Computed values

Q: What does PBEsol give for cubic Ni<sub>2</sub>AgSn (Fm-3m, #225)?
A: The bulk modulus is 159 GPa.

Task: estimate the PBE+D3(BJ) result for alpha-MgCl<sub>2</sub> (R-3m, #166) (under 2 GPa).
Answer: change in volume -7.172 %

Q: What does PBEsol give for Al2AsSb (P-4m2) (-1% uniaxial strain along [100])?
A: The lattice constant c is 5.948 Å, the density is 4.034 g/cm³, the mean distance to the nearest neighbour is 2.527 Å, the shortest distance from Al to its first shell of neighbours is 2.493 Å, the longest distance from Al to its first shell of neighbours is 2.627 Å and the mean transverse strain is 0.258 %.

Task: estimate the rev-vdW-DF2 result for orthorhombic VOCl (Pmmn, #59) ((001)-plane biaxial strain: -2.4%).
Answer: calculated band gap 0.00 eV
Experiment gives unstrained VOCl (Pmmn) a band gap of 2.0 eV.

Q: What does LDA give for a sheet of WMoReS6 (+2.4% uniaxial strain in its plane, at right angles to a shortest lattice vector)?
A: The work function is 4.61 eV.

Task: estimate the PBEsol result for Sr2SnTiO6 (I4/m) (-0.5% biaxial strain in the (100) plane) (remark: without LO-TO splitting).
Answer: top optical phonon 793 cm-1

Q: What does MACE-MPA-0 (machine-learned potential) give for orthorhombic TaNb<sub>2</sub>C<sub>3</sub> (Immm, #71)?
A: The bulk modulus is 351 GPa.

Q: What does Stillinger-Weber (force field) give for zinc blende ZnS ((001)-plane biaxial strain: +3%)?
A: The energy relative to the unstrained cell is 9.233 meV/atom and the mean in-plane stress, positive in tension is 2.627 GPa.

Q: What does PBEsol give for cubic InAlO<sub>3</sub> (Pm-3m, #221) (under 2 GPa)?
A: The density of states within about 0.2 eV of the Fermi level is 0.253 states/eV per atom.

Q: What does PBEsol give for tetragonal YMoSi (P4/nmm, #129) (fixed YMnSi cell)?
A: The mean distance to the nearest neighbour is 2.668 Å and the mean distance from the Mo site to its 4 nearest neighbours is 2.572 Å.

Q: What does GW (G0W0@PBE) give for orthorhombic BrF<sub>3</sub> (Cmc2<sub>1</sub>, #36)?
A: The calculated smallest direct gap is 5.407 eV.

Task: estimate the SevenNet-l3i5 (machine-learned potential) result for monoclinic Pd<sub>2</sub>Ni<sub>2</sub>SiGe<sub>3</sub> (Pm, #6) ((001)-plane biaxial strain: +3%).
Answer: volume 15.0 Å³/atom

Q: What does PBE give for tetragonal SnS<sub>2</sub> (I-42d, #122) ((001)-plane biaxial strain: +2.4%, cell clamped out of plane)?
A: The energy relative to the unstrained cell is 2.261 meV/atom and the mean in-plane stress, positive in tension is 0.465 GPa.

Task: estimate the GFN1-xTB (tight binding) result for orthorhombic ordered InP<sub>0.75</sub>As<sub>0.25</sub> (Amm2, #38) (remark: without LO-TO splitting).
Answer: top optical phonon 331 cm-1

Q: What does MACE-MPA-0 (machine-learned potential) give for rock-salt AlAs (Fm-3m)?
A: The shear modulus (Hill average) is 38.17 GPa, the Young's modulus (Hill average) is 99.12 GPa, the elastic constant C11 is 152.7 GPa, the elastic constant C12 is 46.65 GPa, the elastic constant C44 is 30.57 GPa and the Poisson's ratio (Hill average) is 0.298.
As measured, AlAs (F-43m) has a shear modulus of 42.4 GPa, a Young's modulus of 116 GPa and a Poisson's ratio of 0.27.

Q: What does PBE give for tetragonal BaPbTi<sub>2</sub>O<sub>6</sub> (P4mm, #99)?
A: The mean electronic relative permittivity is 6.194, the long-wavelength refractive index (mean over directions) is 2.489 and the birefringence (extraordinary less ordinary index) is -0.210.

Q: What does PBEsol give for orthorhombic IrCo<sub>2</sub>Al (Immm, #71) (remark: doubtful: the average over energy may be far from the value at the Fermi level itself, and can even change the other way)?
A: The density of states within about 0.2 eV of the Fermi level is 1.046 states/eV per atom.

Task: estimate the revPBE result for Ta3N5 (Cmcm).
Answer: hole mass (harmonic mean over directions) 0.561 m_e

Q: What does PBEsol+D3 give for trigonal ordered Na<sub>0.5</sub>Li<sub>0.5</sub>S (P3m1, #156)?
A: The mean electron mass is 0.52 m_e.

Q: What does LDA give for monoclinic ordered HgS<sub>0.25</sub>Se<sub>0.75</sub> (Cm, #8) (remark: without LO-TO splitting)?
A: The top optical phonon is 251 cm-1.

Q: What does PBE give for rhombohedral SrMgI<sub>4</sub> (R-3m, #166)?
A: The lattice constant a is 5.982 Å, the lattice constant c is 23.27 Å, the density is 4.279 g/cm³ and the mean distance to the nearest neighbour is 3.028 Å.

Task: estimate the PBEsol result for TaVN2 (P-6m2) (at 3 GPa).
Answer: volume 9.5 Å³/atom

Q: What does PBE0@PBE give for trigonal Cd<sub>2</sub>ZnCl<sub>6</sub> (P-3m1, #164) (uniaxial [11-20] strain of +1.5%)?
A: The calculated smallest direct gap is 5.726 eV.

Task: estimate the MS2 result for antiperovskite Ti<sub>3</sub>TlC.
Answer: density of states within about 0.2 eV of the Fermi level 0.753 states/eV per atom